Computed values

At the r²SCAN level, monoclinic BaAg₂IrF₈ in P2/m, monoclinic shows a hole mass (along [101]) of 2.0 m_e and a hole mass (along b) of 4.5 m_e.

According to r2SCAN+rVV10, monoclinic CsCaAsS₄ in P2₁/m, monoclinic has a hole mass (along b) of 0.66 m_e and a hole mass (along a) of 10 m_e.

At the r²SCAN level, CaCuPuS3 in Cmcm shows a hole mass (along c) of 0.54 m_e, a hole mass (along a) of 1.9 m_e and a hole mass (along b) of 11 m_e.

According to r²SCAN, hexagonal barium titanium oxide in P6₃/mmc, hexagonal has a hole mass (in the ab plane) of 2.0 m_e and a hole mass (along c) of 1.9 m_e.

At the r2SCAN+U level, monoclinic CaVF₆ in C2/m, monoclinic shows a hole mass (at 27° from the normal to the bc plane) of 13 m_e and a hole mass (along b) of 39 m_e.

At the r2SCAN+rVV10 level, trigonal Sr₂SeAt₂ in P3̄m1, trigonal shows a hole mass (in the ab plane) of 1.2 m_e and a hole mass (along c) of 1.4 m_e.

At the r2SCAN+rVV10 level, Cu3PdBr8 in C2/m shows a hole mass (at 12° from a) of 1.5 m_e, a hole mass (along b) of 5.8 m_e and a hole mass (at 12° from the normal to the ab plane) of 7.1 m_e.

According to r2SCAN+rVV10, orthorhombic NaCd₂Cl₅ in Cmcm, orthorhombic has a hole mass (along c) of 0.49 m_e and a hole mass (along a) of 9.0 m_e.